formula, symmetry, system, functional, remark, electron effective mass [electron masses]
SSeZr, -, two-dimensional (2D) nanosheet, PBEsol, -, 0.40
Sc2BiAlO6, R3, -, PBEsol, -, 0.88
w-aluminum nitride, -, at a pressure of 3 GPa, PBE, -, 0.30
tungsten trisulfide, "P4/ncc, #130", -, LDA, -, 0.32
hafnium tungsten oxide HfWO₅, "Pmn2₁, #31", at a pressure of 8 GPa, PBE, -, 0.67
magnesium zinc telluride MgZn₂Te₃, "Imm2, #44", -, PBEsol, -, 0.11
lutetium scandium titanium oxide LuScTi₂O₇, "C2/m, #12", -, PBE, doubtful, 3.92
InSbSeTe₂, -, "two-dimensional (2D) nanosheet, under an in-plane biaxial strain of +1.5%", PBE, -, 0.31
In2GaAlO6, Cm, +1% biaxial strain in the (001) plane, PBE, -, 0.22
yttrium niobate, "P4̄m2, #115", -, r²SCAN, doubtful, 0.69
potassium tantalum niobium oxide K₂TaNbO₆, "P4/mmm, #123", at a pressure of 2 GPa, rSCAN, doubtful, 0.42
indium aluminum arsenide In₂Al₃As₅, "C2, #5", (001) plane strained biaxially by -1%, PBE+D3(BJ), -, 0.06
WMoS2Se2, P-6m2, -, r²SCAN, -, 0.50
SSe₃Sn₂, "P3̄m1, #164", -, PBE+D3, -, 0.32
indium gallium aluminum sulfide In₂GaAlS₆, "P6̄m2, #187", -, r²SCAN, -, 0.16
monoclinic AlGaO₃, "C2/m, #12", (001) plane strained biaxially by -2%, vdW-DF2, -, 0.34